Computed values

According to revTPSS, an atomically thin sheet of ordered BiSbS1.5Te1.5 (C2/m) (1 layer thick) has a directional harmonic mean hole mass ⟨1/mh*⟩⁻¹ of 0.750 m₀.